First-principles data

Formula, System, Theory, r(Ni-I) [angstrom], r(Ni-N) [angstrom], θ(I–Ni–N) [°]
gaseous NiI(NH2)⁻, "doublet, anion of: amidoiodonickel", ωB97X-D3(BJ), 2.475, 1.831, 180
gaseous NiI(NH2), name: amidoiodonickel, ωB97X-D3(BJ), 2.422, 1.778, 180